r²SCAN run on amorphous InGaZnO4 of low density (5.53 g/cm³), O atom (bonded to 2 In and 1 Ga; 2.69 Å from the defect) at an O vacancy (charge 0; the missing O was bonded to 1 In and 2 Ga; nearest metals Ga at 1.5 Å, In at 1.7 Å, Ga at 2.5 Å, Zn at 3.3 Å and In at 3.4 Å) (remark: such values missed their lab check; a learned potential made the glass) finished: ¹⁷O quadrupolar coupling constant C_Q = 5.04 MHz, EFG asymmetry parameter η = 0.37